Calculated properties

Formula; Case; Functional; Remark; Result
Zr(NEtMe)4 adsorbed on hydroxylated α-Al2O3(0001), with 15.3 bridging OH per nm²; not dissociated, surface concentration 0.73E14 cm-2; r2SCAN+rVV10; -; "shortest bond from adsorbate Zr to surface O 2.70 Å; shortest hydrogen bond (O-H···N, from the surface's H to the acceptor) 1.86 Å; largest change in Zr-N bond length on adsorption 0.066 Å; largest change in C-N bond length on adsorption 0.015 Å; largest change in C-H bond length on adsorption -0.010 Å"
Zr(NEtMe)4 adsorbed on Si(100)-(2×1), with one OH and one H on each dimer, and every OH on the same side of the row; not dissociated, surface concentration 0.42E14 cm-2; r2SCAN+rVV10; at best metastable, as a reacted form is lower in r2SCAN+rVV10; "shortest bond from adsorbate Zr to surface O 2.57 Å; shortest hydrogen bond (O-H···N, from the surface's H to the acceptor) 1.70 Å; largest change in Zr-N bond length on adsorption 0.090 Å; largest change in C-N bond length on adsorption 0.016 Å"